compound & symmetry & functional & formation energy per atom [eV/atom] & lab value \\
\hline
Ba(N3)2 & P21/m & r²SCAN & -0.23 & formation enthalpy = -5.3 kcal/mol \\
EuMnSbF & P4/nmm & r²SCAN & -2.00 & - \\
SnV2O6 & C2/m & r²SCAN & -2.29 & - \\
Li2Ta4O11 & R-3c & r²SCAN & -2.98 & - \\
Pt2GaCrO8 & Cmmm & r²SCAN & -1.28 & - \\
Bi2Sn2Te5 & P-3m1 & r2SCAN+rVV10 & -0.28 & - \\
NaLiS & P4/nmm & r²SCAN & -1.40 & - \\
TaPd & P4/nmm & r²SCAN & -0.37 & - \\